According to PBEsol, hexagonal AlGaO<sub>7</sub>Zn<sub>4</sub> [P6<sub>3</sub>/mmc] (biaxially strained by +3% in the (0001) plane) has an electron effective mass m* of 0.20 m0.

According to rSCAN, Ba4CuAuSb2 [P4/mmm] has an electron effective mass m* of 0.19 m0.

According to SCC-DFTB+LJ (tight binding), monoclinic C<sub>24</sub>H<sub>16</sub>S<sub>2</sub> [P2<sub>1</sub>/c] (pressurized to 1.5 GPa) (remark: doubtful) has an electron effective mass m* of 4.55 m0.

At the PBEsol level, monoclinic BeCdHgS<sub>4</sub>Zn [Cm] shows an electron effective mass m* of 0.15 m0.

According to r²SCAN, orthorhombic Be<sub>2</sub>S<sub>2</sub>SeZn [C222] has an electron effective mass m* of 0.30 m0.

At the rVV10 level, Se7O6F30 [R-3] shows an electron effective mass m* of 1.66 m0.

According to PBEsol+D3, C6H6BrN [P21/m] (remark: doubtful) has an electron effective mass m* of 4.52 m0.

At the PBEsol level, tetragonal O<sub>3</sub>SnTi [P4mm] (remark: doubtful) shows an electron effective mass m* of 1.00 m0.

According to r²SCAN, trigonal AgAlSe<sub>2</sub> [P3m1] has an electron effective mass m* of 0.13 m0.

At the LAK level, alpha-AgGaO<sub>2</sub> ([0001] axis strained by +1.6%, remaining dimensions unchanged) shows an electron effective mass m* of 0.32 m0.

At the r²SCAN level, orthorhombic CsPo [Pbam] shows an electron effective mass m* of 0.75 m0.

At the HSE06 level, rhombohedral Bi<sub>2</sub>CaLi<sub>2</sub>Na<sub>2</sub> [R-3m] shows an electron effective mass m* of 0.07 m0.

At the mTASK level, Sn2Zr2S7Se [P3m1] shows an electron effective mass m* of 0.69 m0.

According to PBEsol, monoclinic Ag<sub>2</sub>S<sub>5</sub>Sc<sub>2</sub>Zn [Cm] has an electron effective mass m* of 0.47 m0.

At the HISS level, a 2D slab of MoS<sub>3</sub>SeW shows an electron effective mass m* of 0.33 m0.

At the r²SCAN level, rhombohedral AsCuSSi [R3m] shows an electron effective mass m* of 0.25 m0.

At the r²SCAN+D3(BJ) level, monoclinic C<sub>8</sub>H<sub>18</sub>N<sub>2</sub>Te<sub>4</sub> [C2/m] shows an electron effective mass m* of 1.00 m0.

According to PBEsol, monoclinic AgMnNaTe<sub>2</sub> [Cm] (remark: doubtful) has an electron effective mass m* of 2.19 m0.

At the SCAN level, tetragonal Cu<sub>2</sub>NaSe<sub>4</sub>V [P-42m] (remark: doubtful) shows an electron effective mass m* of 2.71 m0.

At the EV93 level, C16H11IO [P1] (at 1 GPa) (remark: doubtful) shows an electron effective mass m* of 3.08 m0.

At the EV93 level, monoclinic CaI<sub>4</sub>Tl<sub>2</sub> [C2/m] shows an electron effective mass m* of 0.48 m0.

At the PBEsol level, tetragonal AsInPd<sub>2</sub>Zr<sub>2</sub> [I-42d] (remark: doubtful) shows an electron effective mass m* of 0.49 m0.

At the HSE06 level, wolframite-type MgWO4 [P2/c] shows an electron effective mass m* of 2.20 m0.

According to LDA, cubic Cl<sub>4</sub>Si [I-43m] has an electron effective mass m* of 3.96 m0.